DFT results

Task: estimate the DFT (r2SCAN) result for Hg3GeTe2F6 (space group C2/m).
Answer: r²SCAN energy gap without spin-orbit interaction 2.70 eV

Q: What does DFT (r2SCAN) give for intermetallic MgIn2Ga9 (space group P4/mmm)?
A: The mean atoms-in-molecules (AIM) basin volume for Mg is 6.1 Å³, the mean atoms-in-molecules (AIM) basin volume for In is 23.5 Å³ and the mean atoms-in-molecules (AIM) basin volume for Ga is 20.5 Å³.

Task: estimate the DFT (r2SCAN) result for Sr2Mg15Zn2 (space group R-3m).
Answer: average Bader charge of Sr 1.28 e, average Bader charge of Mg 0.79 e and average Bader charge of Zn -1.25 e

Task: estimate the DFT (r2SCAN) result for intermetallic Sc2ZrCu3Al3 (space group Amm2).
Answer: colour parameter L* 79, CIELAB a* 1, yellowness (b*) -2 and C* value in CIELAB color space 2

Task: estimate the DFT (r2SCAN) result for SnMgSi4O10 (space group P4/ncc).
Answer: volume per atom 12.8 Å^3/atom

Task: estimate the r²SCAN+rVV10 result for Mo3WSe2S6 (space group P3m1).
Answer: B_0 57 GPa

Q: What does DFT (r2SCAN) give for Ba2PdZnAl6 (space group R-3m)?
A: The colour parameter L* is 81, the CIELAB a* is -3, the yellowness (b*) is 0.00 and the C* value in CIELAB color space is 3.

Q: What does r²SCAN+U give for Ra2PtPuO6 (space group Fm-3m)?
A: The Pu-projected spin moment magnitude from a calculation with spin-orbit coupling is 3.32 μ_B and the total spin magnetic moment with spin-orbit coupling is 3.84 μB per formula unit.

Q: What does r²SCAN+rVV10 give for the cobalt chromium selenide CoCrSe4 (space group P2/m) (remark: metallic, and in good metals electrons carry most of the heat)?
A: The Pugh's ratio B/G is 2.60, the longitudinal wave velocity is 3.66 km s⁻¹, the transverse acoustic velocity is 1.85 km s⁻¹, the v_m is 2.07 km s⁻¹, the Θ_D is 231 K and the theoretical minimum κ_L is 0.57 W m⁻¹ K⁻¹.

Task: estimate the DFT (r2SCAN) result for intermetallic HfGaAl (space group Imma).
Answer: mean atoms-in-molecules (AIM) basin volume for Hf 17.2 Å³, mean atoms-in-molecules (AIM) basin volume for Ga 20.2 Å³ and mean atoms-in-molecules (AIM) basin volume for Al 12.7 Å³

Q: What does DFT (r2SCAN) give for Zr2TaC2 (space group C2/c)?
A: The product of resistivity and electron mean free path along the least favourable axis is 25.9 ×10⁻¹⁶ Ω m².

Q: What does DFT (r2SCAN) give for the cesium lithium gadolinium oxide CsLiGd2O4 (space group Cmcm)?
A: The Pugh's ratio B/G is 1.93, the longitudinal wave velocity is 4.80 km s⁻¹, the transverse acoustic velocity is 2.66 km s⁻¹, the v_m is 2.96 km s⁻¹, the Θ_D is 351 K and the theoretical minimum κ_L is 0.89 W m⁻¹ K⁻¹.

Q: What does GW (G0W0@r²SCAN) give for the indium aluminum antimonide InAl3Sb4 (space group P-43m)?
A: The theoretical direct gap E_g^dir is 1.69 eV, the VBM quasiparticle weight Z is 0.78, the QP weight at the CBM is 0.79, the theoretical band gap with SOC is 1.46 eV and the theoretical E_g^dir (with SOC) is 1.48 eV.

Task: estimate the r²SCAN+U result for NiCo2Mn3P6O24 (space group P1).
Answer: elastic shear modulus 66.9 GPa, elastic modulus 171 GPa, Poisson's ratio 0.28, mass density 3.65 g/cm^3, bulk modulus B 129 GPa and universal anisotropy factor A_U 0.03

Task: estimate the r²SCAN shifted to the HSE06 gap result for Na3AsS4 (space group P-42_1c).
Answer: n_o(589 nm) 2.19 and index of refraction along c at a wavelength of 589 nm 2.17

Task: estimate the DFT (r2SCAN) result for the titanium platinum silicide TiPtSi (space group F-43m).
Answer: first-neighbor distance r(Pt–Si) 2.54 angstrom and first-neighbor distance r(Ti–Pt) 2.54 angstrom